Simulation summary

r²SCAN molecular dynamics run on Si(100)-(2×1), with one Br on each dimer atom, recoil ejection of Si from the surface, kick along the outward normal to the Si atom, which has 4 Si-Si bonds to the surface and lies 3.31 Å below the highest atom, 1.18 nm² cell at 0 K, one trajectory after a recoil of 17.93 eV finished: magnetic moment within the Si's atomic spheres (at 44.91 fs) = 0.16 μB, magnetic moment within the Si's atomic spheres (at 55.17 fs) = 0.19 μB, magnetic moment within the Si's atomic spheres (at 65.16 fs) = 0.25 μB, magnetic moment within the Si's atomic spheres (at 75.88 fs) = 0.31 μB, magnetic moment within the Si's atomic spheres (at 87.8 fs) = 0.36 μB, magnetic moment within the Si's atomic spheres (at 100.85 fs) = 0.48 μB